- K6OSe2 [P-3m1], +4.5% [1-100]/[0001] shear strain: DSH onset energy of strong light absorption (abs. coeff. 10/μm) 4.684 eV, reflectance (589 nm) 8.243 %, 589 nm refractive index 1.806, optical extinction coefficient at a wavelength of 589 nm 0.000, 193 nm refractive index 2.570, optical extinction coefficient at a wavelength of 193 nm 0.530
- SrAsP2 [P-1], on the lattice of BaAsP2: GW (G0W0 from r²SCAN) theoretical minimum direct band gap 1.793 eV
- TiSb3P [Pm], +3% uniaxial strain along [010], other dimensions held: PBEsol average DOS within approximately ±0.2 eV of the Fermi level 0.716 states/eV per atom, stress along the uniaxial loading direction (positive for tension) 2.719 GPa
- GaNiCo2 [P4/mmm]: PBEsol (remark: doubtful: the cell is unstable against strain in DFT) Voigt–Reuss–Hill shear modulus 66.51 GPa, modulus of elasticity (Hill average) 180.2 GPa, single-crystal elastic constant C11 253.3 GPa, single-crystal elastic constant C12 211.5 GPa, single-crystal elastic constant C13 168.8 GPa, single-crystal elastic constant C33 260.3 GPa
- Si2CAs4 [Aea2]: r2SCAN atomic volume 24.2 Å³ per atom
- TiHfAsP [P63mc]: PET-MAD-S 1.6 (machine-learned potential) atomic volume 17.5 Å³ per atom
- magnesium metagermanate ilmenite, -1.5% uniaxial strain parallel to [1-100]: PBEsol (remark: doubtful) hole effective mass (harmonic mean over directions) 1.592 m_0
- InC4O2F2 [P-1]: HSE06 theoretical energy gap 1.91 eV
- WMo2S2Se2Te2 [P3m1], -3% biaxial strain in the (0001) plane: rVV10 strain energy 26.65 meV/atom, average in-plane normal stress (+ tensile, − compressive) -6.511 GPa
- ZnCdPb2Se4 [Pm]: BLYP conduction-band effective mass 0.53 m_0
- Ni4Co3Fe [Immm]: vdW-DF2 (remark: doubtful: it includes the strain energy of another functional's geometry) enthalpy of formation 0.04 eV/atom
- Cu7Pt2 [Immm]: r2SCAN atomic volume 12.5 Å³ per atom